Computed values

ordered Mg0.5Cd0.5O (space group Cm, #8), point defect V_O, 2a site (0.31, 0, 0.46), most favorable growth conditions for the defect; r2SCAN with HSE06 band edges (remark: further charges may be stable); formation energy at the VBM for charge state 0: 0.63 eV